Simulation summary

orthorhombic Y2BiFeO7 [Imma] / r²SCAN+U (remark: has imaginary modes) / softest phonon mode frequency (negative if unstable) -66 cm⁻¹ / frequency of the highest phonon mode 691 cm⁻¹
orthorhombic RhPTe [Pbca], at a temperature of 300 K / r2SCAN / κph ∥ a 21 W/m-K / lattice thermal conductivity κl in the b direction 22 W/m-K / phonon thermal conductivity parallel to c 16 W/m-K